Computed values

Crystal, Case, Functional, Remark, Result
reaction Co(iPr-dad)2* → Co(CH3CH(CH3)NCHCNCH(CH3)CH3)(iPr-dad)* + H* on Si-terminated CoSi2(111), "iPr-dad: 1,4-diisopropyl-1,4-diazabutadiene", harmonic transition-state theory on RPBE//rev-vdW-DF2, "the reactant is unbound in this method, so this means little", log10 of the forward rate constant in s⁻¹ (200 °C) 4.4; log10 of the forward rate constant in s⁻¹ (300 °C) 5.8; log10 of the forward rate constant in s⁻¹ (400 °C) 6.9
decomposition of surface-bound Al(C2H5)3 to surface-bound Al(C2H5)2 and C2H5 on aluminum-terminated Al3Ta(110), -, harmonic transition-state theory on optB88-vdW//rev-vdW-DF2, the same calculation in rev-vdW-DF2 missed its lab check on barriers; it probably has a faster way to split; an earlier saddle may be higher, "log10 of the forward rate constant in s⁻¹ (200 °C) 12.8; log10 of the forward rate constant in s⁻¹ (300 °C) 12.9; log10 of the forward rate constant in s⁻¹ (400 °C) 13.0; log10 of the backward rate constant in s⁻¹ (300 °C, per site at unit coverages) 11.8; log10 of the reaction probability per collision from the gas (300 °C) 0.0"
the reaction Ti(N(CH3)2)2Cl* → Ti(N(CH3)2)Cl* + N(CH3)2* on Si-terminated C54-TiSi2(111), -, harmonic transition-state theory on rev-vdW-DF2, this method missed its lab check on barriers, "log10 of the forward rate constant in s⁻¹ (200 °C) 12.3; log10 of the forward rate constant in s⁻¹ (300 °C) 12.4; log10 of the forward rate constant in s⁻¹ (400 °C) 12.5; log10 of the backward rate constant in s⁻¹ (300 °C, per site at unit coverages) 10.2"
"H-transfer step from adsorbed Ru(C2H5) to the Ru(10-15) surface, Ru(C2H5)* → Ru(C2H4)* + H*", -, harmonic transition-state theory on r2SCAN+rVV10//rev-vdW-DF2, "the same calculation in rev-vdW-DF2 missed its lab check on barriers; the barrier may be too low, as DFT didn't follow the whole path", "log10 of the forward rate constant in s⁻¹ (200 °C) 11.1; log10 of the forward rate constant in s⁻¹ (300 °C) 11.5; log10 of the forward rate constant in s⁻¹ (400 °C) 11.9; log10 of the backward rate constant in s⁻¹ (300 °C, per site at unit coverages) 6.7"